Simulation summary

AM05 predicts that B4Sb3As [P-43m] has a G_H of 93.66 GPa, a polycrystalline Young's modulus (Hill) of 219.6 GPa, a mixing energy relative to BSb and BAs in the F-43m structure of 42.64 meV atom⁻¹, a Poisson's ratio (Voigt–Reuss–Hill average) of 0.172, a Vickers hardness (empirical model) of 14.14 GPa and a longitudinal sound speed in the polycrystalline material of 6.289 km/s.

PBE gives the (010) surface of NbWMo [Fmm2] (6.8 Å film) (remark: doubtful: it includes the strain energy of another functional's geometry) a γ_surf of 2.91 J m⁻².